DFT results

Compound, Space group, Method, Result
GaSnAsO6, P-31c, r²SCAN, electronic band gap at the r2SCAN level without SOC 1.98 eV
HfTi2TaN4, P2/m, r²SCAN, stiffness coefficient c11 520 GPa; stiffness coefficient c12 173 GPa; stiffness coefficient c13 203 GPa; stiffness coefficient c22 512 GPa; stiffness coefficient c23 197 GPa; stiffness coefficient c33 481 GPa
Li2Na3O6Ru, "C2/m, no. 12", r²SCAN, mean Bader effective charge QB of Na 0.86 e; mean Bader effective charge QB of Li 0.90 e; mean Bader effective charge QB of Ru 2.36 e; mean Bader effective charge QB of O -1.13 e
O12Rb2Sb3U, "R-3m, no. 166", r²SCAN, formation enthalpy -1.97 eV/atom
La4NRu, "C2/m, no. 12", r2SCAN+rVV10, magnitude of e²qQ/h at the N site 1.24 MHz; frequency of the uppermost N NQR line 0.945 MHz
Cl5MnRb2, "I4mm, no. 107", r2SCAN+U+rVV10, "hole effective mass in the ab plane 3.0 m_e; c-axis hole mass mh,c 1.3 m_e"
Cu2MoTe4, "I-42m, no. 121", r2SCAN+rVV10, atomic volume 27.6 Å³ per atom
C10H12CdO8, "C2/c, no. 15", r2SCAN+rVV10 shifted to the HSE06 gap, direct absorption edge (α = 1 μm⁻¹) 4.56 eV; calculated absorption onset energy minus bandgap 0.00 eV; direct absorption edge (α = 10 μm⁻¹) 4.59 eV; direct-transition absorption coefficient α(589 nm) 0.00 per μm; ideal solar cell efficiency for a 0.5 μm thick absorber with direct absorption only 0.0 %